| compound | case | method | remark | Si 2p chemical shift relative to the same atom in the absence of the defect [eV] | Si 2p core-level shift in the initial-state approximation, with respect to the same atom in the absence of the defect [eV] | final-state term of ΔE_B(Si 2p) relative to the same atom in the defect-free model [eV] |
|---|---|---|---|---|---|---|
| SiO2 film on the Si(110) substrate | Si atom (bonded to 1 H at 1.65 Å and 4 Si at 2.34 to 2.53 Å; bonded to the added H; 4.5 Å into the Si from the interface) at interstitial H (charge -1; 4.5 Å into the Si from the interface) in a stack | PBEsol ΔSCF on HSE06 geometries | atoms' shifts narrowly missed their lab check; one small model of the interface; the frozen core made Si's shifts 12% too large in test molecules | -0.46 | -0.48 | 0.02 |